Crystal	Space group	Theory	Hill shear modulus [GPa]	Aggregate Young's modulus Y (VRH) [GPa]	VRH Poisson's ratio	Longitudinal wave velocity of the polycrystalline aggregate [km s⁻¹]	Speed of sound (shear waves, polycrystal) [km s⁻¹]	θD^el [K]
WIr2Al8	Immm	MACE-MPA-0 (machine-learned potential)	88.12	225.9	0.282	6.064	3.342	449.6